First-principles data

Formula & Case & Method & Remark & Ea for desorption of the gaseous product (Arrhenius, 250 °C) [eV] & log10 of the desorption rate constant of the gaseous product in s⁻¹ at 250 °C \\
\hline
amorphous HfO2 surface with an OH density of 6.7 nm⁻² & reaction O-H* + SiMe3(OMe) → O-SiMe3* + MeOH (SiMe3(OMe) = methoxytrimethylsilane), cell footprint 1.19 nm², gas pressure set to 10 Pa & transition-state theory on HSE06-D3(BJ)//r2SCAN+rVV10 & not checked against measurements; one patch of a glass that a learned potential made & 0.55 & 12.9 \\